Formula  Case  Functional  Remark  ΔS of reaction at 1 bar and 298 K [J/(mol K)]  Zero-point energy correction to the reaction enthalpy [kJ/mol]
gas-phase ligand exchange between TaI5 and Zn(C2H5)2 to form Ta(C2H5)I4 and Zn(C2H5)I  -  ωB97X-D3(BJ)  -  5.4  2.5
silyl-transfer reaction MoF6 + Si2H6 → Mo(SiH3)F5 + SiH3F in the gas phase  -  ωB97X-D3(BJ)  -  22.0  3.6
gas-phase ligand exchange between MoO2Br2 and BH3 to form MoH(O)2Br and BH2Br  -  ωB97X-D3(BJ)  -  24.7  1.3
gas-phase addition reaction of WOF4 with N2H4 giving W(NH2NH)(OH)F4  -  ωB97X-D3(BJ)  -  -173.4  5.0
the gas-phase protolysis MoH2Cp2 + HCl → MoHCp2Cl + H2  -  ωB97X-D3(BJ)  -  -22.1  -6.1
gas-phase abstraction Ru(acac)2(CO)2 + H → Ru(CH3C(O)CHC(CH2)O)(acac)(CO)2 + H2  acac: acetylacetonate  ωB97X-D3(BJ)  -  18.2  -8.5
gas-phase insertion MoH2Cp2 + SiCl2 → MoH(SiHCl2)Cp2  -  ωB97X-D3(BJ)  -  -176.0  9.4
IrCl(CO)3 + Si2H6 → Ir(SiH3)2Cl(CO)3 (gas phase, oxidative addition)  -  ωB97X-D3(BJ)  -  -165.6  8.4
the gas-phase silylation SiH3N(CH3)2 + SiH2Cl2 → CH3N(CH3)SiH2SiHCl2 + H2  -  ωB97X-D3(BJ)  -  -46.6  -13.3
gas-phase ligand exchange ScCp2Cl + AlH3 → ScHCp2 + AlH2Cl  -  ωB97X-D3(BJ)  -  11.6  -0.6
gas-phase abstraction SiH(N(CH3)2)3 + H → Si(N(CH3)2)3 + H2  -  ωB97X-D3(BJ)  -  45.5  0.9
the gas-phase oxidative addition Ir(hfac)(CO) + NH3 → IrH(hfac)(NH2)(CO)  hfac: hexafluoroacetylacetonate  ωB97X-D3(BJ)  a species has a lower, rearranged form  -157.1  4.4